Calculated properties

Calculations on Ge replacing Al complexed with B replacing Al (Ge_Al–B_Al) in wurtzite AlN (P63mc, no. 186) (charge 0, spin 1/2, about C1 symmetry, nucleus: Al with 4 N at 1.88 to 1.90 Å, 6.12 Å from the atom with the most spin) with PBEsol on HSE06 geometries (remark: this charge is never the stable one; rough, as it's sensitive to the k-mesh; the isotropic part lacks core polarization) yield a ²⁷Al isotropic hyperfine coupling constant of 48.0 MHz and a ²⁷Al dipolar hyperfine coupling b (A∥ = a_iso + 2b) of 1.27 MHz. Calculations on Cl on O's site next to Zr on Al's site in α-Al2O3 (R-3c) (charge 0, spin 1, about C1 symmetry, nucleus: Al with 5 O at 1.77 to 2.04 Å and 1 Cl at 2.11 Å, 4.0 Å from the atom with the most spin) with PBEsol on HSE06 geometries (remark: the ground state is unsure; the isotropic part lacks core polarization) yield a ²⁷Al isotropic hyperfine coupling constant of 49.8 MHz and a ²⁷Al dipolar hyperfine coupling b (A∥ = a_iso + 2b) of 2.00 MHz.